Crystal & Symmetry & Case & Theory & Remark & Effective mass of electrons [mₑ] & observed \\
\hline
Ba2LaNbO6 & C2/m & -2.4% biaxial strain in the (010) plane & r2SCAN & doubtful & 0.82 & - \\
rhombohedral GeSc2Te4 & R-3m & - & LDA & - & 0.77 & - \\
rhombohedral ScGa2AlO6 & R3 & (0001) biaxial strain, ε = -1.5% & PBEsol & - & 0.39 & - \\
tetragonal Sr2TiPbO6 & P4/mmm & - & PBE & - & 0.22 & - \\
CdBiS2Cl & - & nanosheet & WC & - & 0.20 & - \\
monoclinic Cu2GaAlO4 & P2/m & - & PBE & - & 0.54 & - \\
wurtzite boron monophosphide & P6_3mc & (0001) biaxial strain, ε = +1% & PBE & doubtful & 0.32 & unstrained BP (zincblende, F-43m): electron mass = 0.67 m_e (300 K) \\
tetragonal K2TaSbO6 & P4/mmm & - & revTPSS & - & 0.24 & - \\
cubic thallium lead triiodide (TlPbI3) & Pm-3m & - & r2SCAN & - & 0.17 & - \\
SnSiC2 & P3m1 & +2.4% biaxial strain in the (0001) plane & RPBE & - & 0.39 & - \\
trigonal GeSi3 & P3m1 & (0001) biaxial strain, ε = -1.5% & LDA & doubtful: the gap is so narrow that the bands may be inverted & 0.24 & - \\
orthorhombic Mg2ZrTiO6 & Amm2 & - & RPBE & - & 0.53 & - \\
monoclinic BiSb3Se4Te2 & Pm & (001) biaxial strain, ε = -1.5% & PBE+D3 & - & 0.12 & - \\
monoclinic NbSe2Br2 & C2/m & (001) biaxial strain, ε = +1.2% & PBE+D3(BJ) & doubtful & 0.56 & - \\
orthorhombic Ga2AlPSb2 & Imm2 & - & LDA & doubtful: the gap is so narrow that the bands may be inverted & 0.05 & - \\
LaScSi2O7 & C2 & -3% biaxial strain in the (001) plane & PBE & - & 2.36 & - \\
orthorhombic Si2CN4 & Aea2 & biaxially strained by +2% in the (001) plane, cell otherwise fixed & PBE & doubtful & 1.17 & - \\
rhombohedral Cs4PtPdF12 & R-3m & - & PBE & - & 6.75 & - \\
AsTaO4 & Cmmm & at 1.5 GPa & LDA & - & 0.31 & - \\
tetragonal Sn3ZnO4 & P4mm & - & vdW-DF-cx & - & 0.43 & - \\
Sr2ZrTiO6 & P4/mcc & - & GLLB-SC & doubtful & 1.04 & - \\
tetragonal PbSrTi2O6 & I-42m & - & revPBE & doubtful & 0.64 & - \\
CdSn3O4 & - & nanosheet & LAK & - & 2.75 & - \\
orthorhombic ZnSiN2 & Pna21 & +1.5% uniaxial strain along [100] & PBEsol & - & 0.33 & - \\